Simulation summary

Formula  Symmetry  System  Theory  Remark  Result
CeRuAsO  P4/nmm  (101) surface, 10.8 Å film  GGA-PBEsol  -  WF 2.92 eV
AlAuNb  I4mm  (100) slab, d_slab = 8.9 Å  MS0  doubtful: it includes the strain energy of another functional's geometry  surface energy per unit area 2.02 J m⁻²
HfPtNiZn  I-4m2  neutral Ni-on-Pt antisite, 32-atom cell, from the pure elements  rVV10  doubtful: it includes the strain energy of another functional's geometry  formation energy 0.85 eV
MAX-phase GaTi2C  -  substitutional Sb on the Ga site (Sb_Ga), 1/8 substitution  HSE  -  N(E) within ~0.4 eV of E_F 0.247 states/eV per atom
Nb2PtS4Se2  C2/m  neutral Pt-on-S antisite (Pt_S) (next to 3 Nb), periodic cell with 27 atoms  DFT-LDA  -  N(E) within ~0.4 eV of E_F 0.197 states/eV per atom
SnRh2  Pnma  (110) slab, d_slab = 6.7 Å  HSE12  -  WF 4.34 eV
La4NiGa3  Pmm2  neutral La vacancy (17-fold site), 32-atom cell  r2SCAN+rVV10  -  N(E) within ~0.4 eV of E_F 0.896 states/eV per atom
ZnCoY2  P4/mmm  -  MACE-MPA-0 (machine-learned potential)  -  frequency of the lowest Γ-point optical mode (negative values denote imaginary frequencies) 84.23 cm-1